Computed values

Crystal, Case, Method, Remark, B_VRH [GPa], Shear modulus (Voigt–Reuss–Hill average) [GPa]
Pca2₁ Hf0.5Zr0.5O2 with 12.5% Ta on cation sites and 6.25% N on anion sites, "fully relaxed, single Hf14Zr14Ta4O60N4 SQS", r2SCAN+rVV10, not checked against measurements, 226, 117